When a Hg dopant on a Si site in alpha-quartz silicon(IV) oxide in P3₂21 (net spin moment: 1 μB for charge -1, 0 μB for charge -2, metastable defect configuration for charge -1) is calculated with r²SCAN (remark: such barriers missed their lab check, and real ones can be far lower), the classical capture barrier from the configuration-coordinate curves (electron capture at charge -1) is 2.48 eV, the Marcus capture barrier (electron capture at charge -1) is 2.18 eV and the Marcus capture barrier (hole capture at charge -2) is 1.55 eV.
We ran DD-r2SCAN on a Mn dopant on a La site in hexagonal lanthanum sesquioxide (spin state with total moment 4 μB for defect charge 0 and 5 μB for defect charge -1) (remark: the carrier changes its orbital on the way; one vibration describes it poorly; such barriers missed their lab check, and real ones can be far lower) and found that its classical capture barrier from the configuration-coordinate curves (electron capture at charge 0) is 0.22 eV and its Marcus capture barrier (electron capture at charge 0) is 0.16 eV.
When an As dopant on a Ga site in α-gallium mononitride (spin state with total moment 1 μB for defect charge +1 and 0 μB for defect charge 0) is calculated with DD-r2SCAN (remark: one charge is never the lowest (negative U); from an extrapolated curve; such barriers missed their lab check, and real ones can be far lower), the classical capture barrier from the configuration-coordinate curves (hole capture at charge 0) is 0.69 eV.
When Zr on Hf's site next to interstitial H in monoclinic HfO2 in P21/c (net spin 1 μB at charge 0 and 0 μB at charge -1, in a metastable form at charge 0) is calculated with HISS (remark: one charge is never the lowest (negative U); one vibration describes it poorly; the host also self-traps holes; such barriers missed their lab check, and real ones can be far lower), the classical capture barrier from the configuration-coordinate curves (hole capture at charge -1) is 0.50 eV and the Marcus capture barrier (hole capture at charge -1) is 0.18 eV.
When a Ni dopant on an Al site in w-aluminium nitride (spin state with total moment 2 μB for defect charge +1 and 3 μB for defect charge 0) is calculated with HSE (remark: such barriers missed their lab check, and real ones can be far lower), the classical capture barrier from the configuration-coordinate curves (hole capture at charge 0) is 0.05 eV and the Marcus capture barrier (hole capture at charge 0) is 0.05 eV.
When Ir on Si's site in 4H-SiC in P63mc (on the hexagonal site of Si, net spin 0 μB at charge +1 and 1 μB at charge 0) is calculated with HISS (remark: from an extrapolated curve; such barriers missed their lab check, and real ones can be far lower), the classical capture barrier from the configuration-coordinate curves (electron capture at charge +1) is 1.32 eV.
We ran HISS on a vacancy of O next to a vacancy of O in bixbyite In2O3 in Ia-3 (net spin 1 μB at charge +3 and 0 μB at charge +2, in a metastable form at charge +3) (remark: one charge is never the lowest (negative U); the pair isn't bound at some charges; from an extrapolated curve; such barriers missed their lab check, and real ones can be far lower) and found that its classical capture barrier from the configuration-coordinate curves (electron capture at charge +3) is 0.46 eV.
We ran HISS on an Au dopant on a Si site in β-trisilicon tetranitride (net spin moment: 0 μB for charge -1, 1 μB for charge -2, metastable defect configuration for charge -2) (remark: the spin is unsure; a lower electronic state was found; such barriers missed their lab check, and real ones can be far lower) and found that its classical capture barrier from the configuration-coordinate curves (hole capture at charge -2) is 2.12 eV and its Marcus capture barrier (hole capture at charge -2) is 0.94 eV.
We ran DD-r2SCAN on a Si vacancy in tetragonal HfSiO₄ (hafnium(IV) silicate) in I4₁/amd (net spin moment: 1 μB for charge -3, 0 μB for charge -4, metastable defect configuration for charge -4) (remark: one charge is never the lowest (negative U); such barriers missed their lab check, and real ones can be far lower) and found that its classical capture barrier from the configuration-coordinate curves (electron capture at charge -3) is 1.38 eV, its Marcus capture barrier (electron capture at charge -3) is 1.20 eV and its Marcus capture barrier (hole capture at charge -4) is 0.68 eV.
We ran HISS on an O vacancy adjacent to a N dopant on an O site in monoclinic InGaZnO₄ (indium gallium zinc oxide) in P2/m (in the cation-ordered cell, at one O site with 2 Ga and 2 Zn nearest neighbours (average bond 2.03 Å) and another O site with 3 In and 1 Zn nearest neighbours (average bond 2.12 Å), spin moment 1 μB for charge +2 and 0 μB for charge +1, with the charge-+1 state metastable) (remark: the pair isn't bound at some charges; such barriers missed their lab check, and real ones can be far lower) and found that its classical capture barrier from the configuration-coordinate curves (electron capture at charge +2) is 0.15 eV, its Marcus capture barrier (electron capture at charge +2) is 0.09 eV, its classical capture barrier from the configuration-coordinate curves (hole capture at charge +1) is 0.22 eV and its Marcus capture barrier (hole capture at charge +1) is 0.19 eV.
We ran r²SCAN on Ir at an interstitial site in α-aluminum(III) oxide in R3̄c (net spin moment: 1 μB for charge 0, 0 μB for charge -1, metastable defect configuration for charge 0) (remark: one charge is never the lowest (negative U); such barriers missed their lab check, and real ones can be far lower) and found that its classical capture barrier from the configuration-coordinate curves (electron capture at charge 0) is 0.50 eV, its Marcus capture barrier (electron capture at charge 0) is 0.24 eV and its Marcus capture barrier (hole capture at charge -1) is 1.13 eV.
When a Re dopant on a Zr site in baddeleyite (zirconium(IV) oxide) (spin state with total moment 3 μB for defect charge 0 and 2 μB for defect charge -1) is calculated with r²SCAN (remark: from an extrapolated curve; such barriers missed their lab check, and real ones can be far lower), the classical capture barrier from the configuration-coordinate curves (electron capture at charge 0) is 0.05 eV and the Marcus capture barrier (electron capture at charge 0) is 0.05 eV.
When Ti at an interstitial site in diamond cubic elemental silicon (spin state with total moment 2 μB for defect charge +2 and 3 μB for defect charge +1) is calculated with HISS (remark: this level is far from its measurements; from an extrapolated curve; such barriers missed their lab check, and real ones can be far lower), the classical capture barrier from the configuration-coordinate curves (hole capture at charge +1) is 0.29 eV.
When a Cd dopant on a Si site in zinc-blende SiGe (ordered-alloy cell, N↑ − N↓ equivalent to 2 μB with defect charge 0 and 1 μB with defect charge -1) is calculated with r²SCAN (remark: the spin is unsure; less sure for a partly filled level; the carrier changes its orbital on the way; from an extrapolated curve; such barriers missed their lab check, and real ones can be far lower), the classical capture barrier from the configuration-coordinate curves (electron capture at charge 0) is 1.32 eV and the classical capture barrier from the configuration-coordinate curves (hole capture at charge -1) is 0.26 eV.
When Pt on Hf's site in HfZrO4 in Pc (net spin 1 μB at charge -1 and 0 μB at charge -2, in a metastable form at charge -1) is calculated with r²SCAN (remark: such barriers missed their lab check, and real ones can be far lower), the classical capture barrier from the configuration-coordinate curves (electron capture at charge -1) is 0.73 eV and the Marcus capture barrier (electron capture at charge -1) is 0.99 eV.
When a S dopant on an O site in rock-salt magnesium monoxide (spin state with total moment 0 μB for defect charge +2 and 1 μB for defect charge +1) is calculated with HSE (remark: one vibration describes it poorly; such barriers missed their lab check, and real ones can be far lower), the classical capture barrier from the configuration-coordinate curves (electron capture at charge +2) is 1.36 eV and the classical capture barrier from the configuration-coordinate curves (hole capture at charge +1) is 0.54 eV.